Calculated properties

Formula	Space group	Method	Mean atomic volume [A^3/atom]
C2GeSi5	Pmm2	rev-vdW-DF2	15.4